1. matlockite-type SrFBr [P4/nmm]: revM06 theoretical band gap 8.1 eV
2. orthorhombic Al₂CuPt₂Zr₃Mg [Amm2]: GGA-PBEsol mean atomic volume 17 Å³ per atom
3. tetragonal CuIrMg₄ [I422], P = 5 GPa: HSE minimum optical phonon frequency ω_min at the Γ point (imaginary modes negative) 116.2 cm⁻¹
4. monoclinic CdCu₂SiSeTe₃ [Cm], -3% [100] uniaxial strain, lateral dimensions fixed: GW (G0W0 from HSE06) theoretical Eg^dir 1.345 eV
5. monoclinic Sc₄AsSbPBi [P2/m]: GGA-PBEsol electronic DOS in a window of about ±0.4 eV centered on the Fermi energy 0.184 states/eV per atom, Voigt–Reuss–Hill shear modulus 44.43 GPa, polycrystalline Young's modulus (Hill) 112.5 GPa, ω_max(Γ) of the simulation cell 292.4 cm⁻¹, excess enthalpy over a mechanical mixture of P2/m Sc₄AsSb₂Bi and P2/m Sc₄AsP₂Bi 77.72 meV atom⁻¹, Hill-averaged Poisson ratio 0.266
6. trigonal IrAgCs₂Cl₆ [P3̄m1]: PET-OMat-S (machine-learned potential) mean atomic volume 33 Å³ per atom
7. trigonal Mo₃Nb₂HfN₆ [P312]: MACE-MPA-0 (machine-learned potential) minimum optical phonon frequency ω_min at the Γ point (imaginary modes negative) 52.99 cm⁻¹
8. GaAl3SbAs3 [Pmm2]: GGA-PBEsol polycrystalline longitudinal elastic wave velocity vl 5.215 km s⁻¹, S-wave velocity of the polycrystalline material 2.956 km s⁻¹, Debye temperature (elastic) 338.2 K